Calculated properties

Compound; System; Method; Remark; Transition level above valence band of amorphous In2O3 (+1/0) [eV]
V_In–H complex near the a-HfO2/a-In2O3 interface; a-In2O3 side of interface 1, d = 3.0 Å; TASK; "one site in one model; one charge is only metastable; includes a wider rearrangement of the stack; the same calculation in HSE06 missed its lab check"; -1.08